Ba5In2Ga (space group Pbam); r²SCAN; max. atomic-sphere spin moment ms 0.23 Bohr magnetons; total energy of the lowest non-AM ordering minus that of the lowest AM ordering -3.6 meV per magnetic atom
L10 PdZn (space group P4/mmm); r²SCAN; PDOS(EF) of palladium 4d orbitals per eV per atom of Pd 0.17; PDOS(EF) of zinc 3d orbitals per eV per atom of Zn 0.007
C17H8F3N5 (space group P-1); r²SCAN+rVV10; m*_DOS (electrons) 7.2 mₑ; conduction-band effective DOS at 300 K 4.9e+20 per cm³; energy separation between the two lowest conduction bands 0.10 eV; hole mass 6.5 mₑ; effective hole mass for density of states calculations 5.0 mₑ; NV (300 K) 2.8e+20 per cm³
Al14Fe3Y2 (space group P6_3/mmc); r²SCAN; magnetic polarization J 0.032 T; spin polarization at the Fermi level -35 %
ZnBrF (space group P2_1/c); r²SCAN+rVV10 shifted to the HSE06 gap; RI at 589 nm (along b) 1.61; n(589 nm) nearly ⊥ bc 1.67; refractive index at 3° from [001] at a wavelength of 589 nm 1.77
C10H6Cl4O2P2 (space group P2_1); r²SCAN+rVV10; effective mass mn* for electrons 9° away from [101] 4.2 mₑ; effective mass mn* for electrons 6° away from [10−1] 22 mₑ; electron effective mass along b 39 mₑ
Ba8Bi3PI4 (space group R-3m); r²SCAN+rVV10; number of electrons in occupied 5p states per Ba atom 6.0; centroid of the occupied Ba 5p PDOS (E_VBM = 0) -13.45 eV; number of electrons in occupied 6s states per Bi atom 1.8; centroid of the occupied Bi 6s PDOS (E_VBM = 0) -9.05 eV; number of electrons in occupied 6p states per Bi atom 5.0; centroid of the occupied Bi 6p PDOS (E_VBM = 0) -0.53 eV
Rb6AtCl5 (space group C2/m); r²SCAN shifted to the HSE06 gap with spin–orbit coupling; n(0) 1.60; ε∞ 2.57; refractive index at 589 nm 1.63; long-wavelength refractive-index anisotropy 0.002; Δn(589 nm) 0.002; Abbe number 34
Zn2HfSc (space group P4/mmm); r²SCAN; CIE L* 77; a* -1; CIELAB yellow-blue coordinate b* 2; CIELAB chroma C* 3
Mo3NiPtN (space group P213); r²SCAN; DOS at the Fermi level (SOC included) 0.30 per eV per atom
V2OF5 (space group P1); r²SCAN+U shifted to the HSE06 gap; absorption threshold for vertical transitions at α = 1 μm⁻¹ 2.96 eV; calculated absorption onset energy minus bandgap 0.06 eV; absorption threshold for vertical transitions at α = 10 μm⁻¹ 3.39 eV; coefficient of direct absorption for 589 nm light 0.00 per μm; η_max of an ideal 0.5 μm thick solar cell (direct transitions only) 4.4 %
Ca2Ni3Cu4 (space group Fmmm); r²SCAN; principal EFG component Vzz at the Ca site 2.13 ×10²¹ V/m²; (Vxx − Vyy)/Vzz at the Ca site 0.27; absolute value of eQV_zz/h at the calcium nucleus 2.11 MHz; highest NQR transition frequency for Ca 0.448 MHz; principal EFG component Vzz at the Cu site -3.75 ×10²¹ V/m²; (Vxx − Vyy)/Vzz at the Cu site 0.79
NpLaO2S (space group P3m1); r²SCAN; ΔHf -3.3 eV per atom
Ga4Eu (space group I4/mmm); r²SCAN; ρ × λ (worst axis) 35.3 ×10⁻¹⁶ Ω m²; current spin polarisation P -14 %
In5CoSc (space group P4/mmm); r²SCAN; interband imaginary permittivity ε″ at 3 eV 18; interband imaginary permittivity ε″ at 5 eV 9.0
AuAgCa (space group Pnma); r²SCAN; nearest-neighbour bond length d(Ag–Au) 2.81 Å; nearest-neighbour bond length d(Ca–Au) 3.06 Å